{"formula": "Ba₂MnSbO₆", "sg": "I4/mmm", "xc": "r²SCAN+SOC", "orbital moment per Mn atom (M ∥ c) [μ_B]": -0.025, "m_orb(Mn) for M ∥ a [μ_B]": -0.004}
{"formula": "GdZnAsO", "sg": "P4/nmm", "xc": "r²SCAN+SOC", "orbital moment per Gd atom (M ∥ c) [μ_B]": 0.019, "m_orb(Gd) for M ∥ a [μ_B]": 0.017}
{"formula": "MnRhAs₂", "sg": "P3̄m1", "xc": "r²SCAN+SOC", "orbital moment per Mn atom (M ∥ c) [μ_B]": 0.012, "orbital moment per Rh atom (M ∥ c) [μ_B]": 0.014, "orbital moment per As atom (M ∥ c) [μ_B]": 0.006, "orbital moment μ_L of Mn with magnetisation parallel to [120] [μ_B]": 0.022, "orbital moment μ_L of Rh with magnetisation parallel to [120] [μ_B]": 0.022, "orbital moment μ_L of As with magnetisation parallel to [120] [μ_B]": 0.005}
{"formula": "Na₂Mn(CO₃)(PO₄)", "sg": "P2₁/m", "xc": "r²SCAN+SOC", "μ_orb of Mn (spins ∥ b) [μ_B]": -0.009}